Computed values

- W<sub>4</sub>Se<sub>7</sub>S, W-site Sb (SbW) (next to 6 Se) in a sheet, 25% Sb doping: DFT (PBEsol) (remark: doubtful) total magnetization of the cell 0.920 Bohr magnetons, maximum site-projected spin moment 0.188 Bohr magnetons
- RuCoSi2 [P21], (100) surface, 9.2 Å film: DFT (LDA) net magnetic moment μ 0.0 μB per atom
- CuAu-ordered Ga<sub>2</sub>AsP: DFT (r2SCAN) bulk elastic modulus 82 GPa
- NbWS2Se2 [P-6m2]: PBE+D3(BJ) lattice parameter a 3.272 Å, length of lattice vector c 12.40 Å
- Be<sub>3</sub>Cu(001) slab [C2/m], 6.4 Å thin film: DFT (LDA) D(E) averaged from about 0.2 eV below to about 0.2 eV above E<sub>F</sub> 0.147 states/eV per atom
- TiTaC<sub>2</sub> [R-3m]: DFT (PBEsol) cell volume per atom 10 Å^3/atom
- NbW<sub>3</sub>S<sub>4</sub>Se<sub>4</sub> [R3m], 2D slab, layer count 2: PBE+D3(BJ) D(E) averaged from about 0.2 eV below to about 0.2 eV above E<sub>F</sub> 0.388 states/eV per atom
- Ge(001) slab [P4<sub>3</sub>2<sub>1</sub>2], H-terminated 10.5 Å slab: DFT (PBEsol) excess energy per unit surface area vs. the bulk and free H<sub>2</sub> molecules 0.509 J/m2